Calculated properties

Crystal  System  Theory  Remark  Result
CH3CCH on a C54 TiSi2(131) surface terminated by both Si and Ti atoms (indexed with a < b < c)  -  optB88-vdW//rev-vdW-DF2  the same calculation in rev-vdW-DF2 missed its lab check  adsorption energy (negative if bound) -2.75 eV; formation energy (against CH4(g) and H2(g)) 2.02 eV
cyclic CH2CH2CH2CH2CH2CH2 adsorbed on the W(110) surface  -  optB88-vdW//rev-vdW-DF2  the same calculation in rev-vdW-DF2 missed its lab check  adsorption energy (negative if bound) -0.72 eV; formation energy (against CH4(g) and H2(g)) 3.11 eV
TiN(100) (clean surface)  C atom (bonded to 2 N, and to Ti of the surface) of intact adsorbed 1,3-dimethylimidazol-2-ylidene, surface concentration Γ = 0.86 nm⁻²  r2SCAN ΔSCF on r2SCAN+rVV10 geometries  its lab check passed, but had no case like this; the hole is probably overscreened in this small cell  core-level C 1s binding energy (from the Fermi level, calibrated to one measured line) 285.80 eV
the gas-phase dissociative electron attachment e⁻ + SiF3(NMe2) → SiF2(NMe2)⁻ + F  -  PBE0-D3(BJ)//ωB97X-D3(BJ)  not checked against measurements  thermochemical threshold energy at 0 K 5.06 eV
bare Mo(110) surface  reaction Mo(NMe2)4 → C8H23MoN4* + H* (by C-H scission; Mo(NMe2)4 = tetrakis(dimethylamido)molybdenum) at a full inhibitor layer of acetylacetone (enol) (bound by Hacac → C5H7O2* + ½ H2; 3.3 per nm²), cell footprint 1.54 nm²  r2SCAN+rVV10  not checked against measurements; a product has no bond to the surface, and might desorb  reaction energy (from the separated reactants to the adsorbed products) 0.16 eV
gas-phase reaction ZnH(NH2) → Zn + NH3  -  ωB97M(2)//PBE0-D3(BJ)  not checked against measurements  activation enthalpy at 298 K (one step) 285.0 kJ/mol
amorphous Si3N4 with 4.3 NH2 and 4.3 NH per 100 Å² of surface  Mo(CO)6 adsorbed on a full inhibitor layer of butylamine (bound by BuNH2 → C4H11N*; 1.7 per nm²), cell footprint 1.16 nm²  r2SCAN+rVV10  not checked against measurements; one patch of a glass that a learned potential made; the slab has a lower form  molecular adsorption energy (negative if bound) -0.58 eV
amorphous SiO2 with 4.1×10¹⁴ OH/cm²  reaction O-H* + IiPr → O* and (IiPr·H)* (IiPr = 1,3-diisopropylimidazol-2-ylidene), cell footprint 1.45 nm²  r2SCAN+rVV10  one patch of a glass that a learned potential made; the reference surface relaxed to a lower form; the slab has a lower form  length of the new H-C bond in the product 1.09 Å